Simulation summary

We ran HSE06, with r2SCAN's spin-orbit correction on Rb7K2Pt2C4I5 (space group P21/m) and found that its calculated absorber band gap in the cell is 1.37 eV.
When TiMn3RuP4 (space group P21/m) is calculated with r2SCAN+rVV10, the ΔH_f is -0.39 eV atom⁻¹.
When GaAuSiO5 (space group Pnma) is calculated with r2SCAN meta-GGA, the ΔH_f is -1.72 eV atom⁻¹.
We ran r2SCAN+rVV10 on Sn2MgSb2 (space group P1) and found that its magnetic moment is 0.00 μ_B/atom.
We ran r2SCAN+rVV10 on BeZnO2 (space group P4_2/mmc) and found that its ρ_calc is 4.19 g/cm^3 and its cohesive energy is 4.64 eV atom⁻¹.
When Ti3Ta2Fe10Sn5 (space group I4/mmm) is calculated with r2SCAN meta-GGA, the shear modulus is 85 GPa and the Young's modulus (Y) is 213 GPa.
We ran r2SCAN meta-GGA on TaAlO4 (space group I4_1md) and found that its shear modulus is 129.3 GPa and its Young's modulus (Y) is 328 GPa.
When Mo2MgCuN3 (space group P-6m2) is calculated with r2SCAN meta-GGA, the volume is 10.8 Å^3/atom.
When wurtzite-derived ZnSiN2 is calculated with r2SCAN meta-GGA, the magnetic moment is 0.00 μ_B/atom.
We ran r2SCAN meta-GGA on the TiPd2O6 (100) surface (space group P4_2/mnm) and found that its specific surface energy is 1.54 J/m2.
We ran r2SCAN+rVV10 on RuCuO5 (space group P2_12_12) and found that its volume is 11.0 Å^3/atom.
When AlCu4P2 (space group Cm) is calculated with r2SCAN+rVV10, the ΔH_f is -0.04 eV atom⁻¹.
We ran r2SCAN meta-GGA on Sc3B (space group Cmcm) and found that its volume is 19.3 Å^3/atom.
When CoZnSr2O4 (space group Pmc2_1) is calculated with r2SCAN+U, the largest site-resolved magnetic moment is 2.45 μB, the saturation magnetisation μ_0M_s is 0.00 T and the energy of the lowest non-ferromagnetic order relative to the ferromagnetic state is -63 meV per magnetic atom.
When RuCo3Lu4O14 (space group R-3m) is calculated with r2SCAN+U, the largest site-resolved magnetic moment is 1.57 μB, the saturation magnetisation μ_0M_s is 0.00 T and the energy of the lowest non-ferromagnetic order relative to the ferromagnetic state is -4 meV per magnetic atom.
When Cd4HgS5 (space group I-4) is calculated with HSE06 hybrid DFT, the calculated smallest direct band-gap energy E_g,dir is 1.77 eV.